Calculated properties

Crystal, Symmetry, Case, Functional, Remark, Result, experiment
C54 TiSi2, Fddd, "(100) surface, 6.0 Å film", PBEsol, -, work function 4.02 eV, TiSi2 (Fddd): work function 3.95 eV
Sn3SiGe4, R3, -, SevenNet-0 (machine-learned potential), -, ΔHf 0.15 eV per atom, -
ordered Sc0.75In0.25N, Pmmm, -, MACE-MPA-0+D3(BJ) (machine-learned potential), -, ΔHf -1.54 eV per atom, -
Cs2PdCl6, Fm-3m, -, LDA, -, average volume per atom 26.3 A^3/atom, -
(100)-oriented ordered In0.25Al0.75As surface, I4/mmm, d_slab = 5.4 Å, LDA, -, density of states N(E) averaged over approximately EF ± 0.2 eV 0.463 states/eV per atom, -
CaZrTe3, Pnma, -, PET-MAD-S 1.6 (machine-learned potential), -, ΔHf -1.32 eV per atom, -
GeSi5N8, I-4, "neutral N vacancy (next to 1 Ge and 2 Si), 28-atom cell, from the pure elements", PET-OMat-S+D3(BJ) (machine-learned potential), -, E_form 3.86 eV, -
WMo3Se2Te6, Pmm2, "neutral Se vacancy, 24 atoms/cell", rev-vdW-DF2, -, average outward displacement of the defect's nearest neighbors -0.034 Å; maximum host-atom displacement 0.082 Å, -
ordered W0.5Mo0.5Te2, -, "Sb incorporated on the Te sublattice (site 2 of 4) in a sheet, 1 of 24 replaced", r²SCAN, doubtful, work function 4.77 eV, -
(11-20)-oriented ordered Ta0.5Nb0.5C surface, P-6m2, d_slab = 5.5 Å, PBEsol, -, ⟨dNN⟩ 2.072 Å; film thickness (nucleus to nucleus) 4.108 Å; minimum distance between any two atoms 2.028 Å, -
(110)-oriented zincblende CdO surface, -, d_slab = 7.3 Å, optB88-vdW, -, calculated band-gap energy 0.63 eV, bulk CdO (phase not stated): band gap 0.84 eV (low-temperature data where available)
HfSi, -, "slab cut parallel to the (100) plane, thickness of about 10 Å, with substitution of the outermost Hf by Pt", HSE03, doubtful: this k-mesh is coarse for a metal, work function 4.71 eV, -
HfMoN2, P-6m2, "(11-20) surface, 3.6 Å film", PBEsol, doubtful: it includes the strain energy of another functional's geometry, surface energy per unit area 1.70 J/m², -
CdSnI3Br, Cm, "sheet, 1 layer", PBE0@PBE, -, calculated Eg^dir 3.727 eV, -
NbO, Pm-3m, "neutral H interstitial, 24 atoms/cell", LDA, -, density of states N(E) averaged over approximately EF ± 0.4 eV 0.367 states/eV per atom, -
Sn2SeO3, R-3m, "P incorporated on the Se sublattice, 1 of 4 replaced", HSE06, doubtful, calculated largest gap near EF 1.131 eV, -